Computed values

At the r2SCAN level, the (10-10) surface of Hf3CN2 (space group P6322) (4.7 Å film) (remark: doubtful: it includes the strain energy of another functional's geometry) shows a surface energy of 3.26 J/m^2.

At the PBEsol level, a (100) slab of Y₂Sc₃N₅ (parent-cubic {211} orientation, thickness of about 10 Å, with replacement of the outermost yttrium by lutetium) shows an ionization potential of 3.38 eV.

At the PBE level, a (101̄0) slab of SiO₂ (thickness ~7 Å, Se replacing the outermost O atoms) shows a CBM depth below vacuum of 4.63 eV.

At the PBE level, the (010) ZnAs surface (space group Pbca, no. 61) (t_film = 7.3 Å) shows a mean distance to the closest neighbouring atom of 2.462 Å, an extent of the slab's atomic coordinates along the surface normal of 5.272 Å and a shortest interatomic distance d_min of 2.427 Å.